Calculated properties

formula	symmetry	method	result
AgZn$_2$AlSe$_4$	I$\bar{4}$2m	PBEsol	elastic stiffness c13 54.19 GPa; elastic stiffness c33 82.12 GPa; elastic stiffness c44 32.02 GPa; Poisson's ratio (Hill) 0.336; longitudinal wave speed c$_L$ in a polycrystal 4.276 km s⁻¹; polycrystalline shear wave velocity 2.127 km s⁻¹
InAl$_3$AsSb$_3$	R3m	HSE06	elastic stiffness c13 29.97 GPa; elastic stiffness c33 110.1 GPa; elastic stiffness c44 28.46 GPa; Poisson's ratio (Hill) 0.262; Vickers hardness (empirical model) 4.835 GPa; longitudinal wave speed c$_L$ in a polycrystal 4.667 km s⁻¹